Simulation summary

Within DFT-r2SCAN, MnPt<sub>5</sub>(110) surface [C2/m] (terminated by a half layer of Pt, with Mn beneath) is found to have a work function φ of 4.56 eV.
Within DFT-r2SCAN, the (111) surface of TmNi4In [F-43m] (ending in half a plane of In over Ni) is found to have a work function φ of 4.05 eV.
Within DFT-r2SCAN, Gd<sub>2</sub>Au<sub>5</sub>Al<sub>10</sub>Si<sub>2</sub>(001) surface [I4/mmm] (terminated by a half layer of Gd, with Au beneath) is found to have a work function φ of 2.77 eV.
Within DFT-r2SCAN, the (10-10) surface of V4GaAlN2 [P-6m2] (ending in Ga (out of V2Ga) over 2 V (out of V2Al) and 2 N) is found to have a work function φ of 3.95 eV.
Sr<sub>3</sub>Al<sub>2</sub>NbO<sub>9</sub>(0001) surface [P-3m1] (terminated by a half layer of Al, with SrO<sub>3</sub> beneath) was studied in DFT-r2SCAN, where its work function φ equals 4.55 eV.
NbNiGe(100) surface [Pnma] (Ni-terminated, with Ge beneath) was studied in DFT-r2SCAN, where its work function φ equals 4.65 eV.
Y<sub>3</sub>Ir<sub>2</sub>(110) surface [I4/mcm] (terminated by 2 Ir (out of YIr<sub>2</sub>), with 4 Y, 4 Y and Y<sub>8</sub>Ir<sub>10</sub> beneath) was studied in DFT-r2SCAN, where its work function φ equals 3.06 eV.
HfPdGa(11-22) surface [P-62c] (Pd-terminated, with HfPd beneath) was studied in DFT-r2SCAN, where its work function φ equals 4.15 eV.
Within DFT-r2SCAN, Pd<sub>7</sub>Ga<sub>3</sub>(010) surface [C2/m] (Pd<sub>7</sub>Ga<sub>3</sub>-terminated, with Pd<sub>7</sub>Ga<sub>3</sub> beneath) is found to have a work function φ of 4.60 eV.
Within DFT-r2SCAN, ordered Sr<sub>0.5</sub>Ca<sub>0.5</sub>Ge(001) surface [Pmc2<sub>1</sub>] (terminated by a half layer of Ca, with Sr beneath) is found to have a work function φ of 3.07 eV.
Within DFT-r2SCAN, Ni<sub>2</sub>FeSe<sub>4</sub>(20-1) surface [C2/m] (Se-terminated, with Ni beneath) is found to have a work function φ of 5.29 eV.
BaRh<sub>2</sub>GaGe(101) surface [I4mm] (terminated by a half layer of Ba, with Rh and Ge beneath) was studied in DFT-r2SCAN, where its work function φ equals 2.57 eV.
Within DFT-r2SCAN, Ba<sub>2</sub>Mn<sub>3</sub>As<sub>2</sub>O<sub>2</sub>(001) surface [I4/mmm] (Ba-terminated, with MnO<sub>2</sub> beneath) is found to have a work function φ of 2.28 eV.
Ti<sub>11</sub>Se<sub>4</sub>(001) surface [C2/m] (terminated by a half layer of Se, with Ti beneath) was studied in DFT-r2SCAN, where its work function φ equals 4.05 eV.
YIrO<sub>5</sub>(100) surface [C2/c] (O-terminated, with O and YIrO beneath) was studied in DFT-r2SCAN, where its work function φ equals 6.21 eV.
Within DFT-r2SCAN, HfIrSn(11-21) surface [P-62m] (terminated by 2 Ir, with 2 Hf beneath) is found to have a work function φ of 4.24 eV.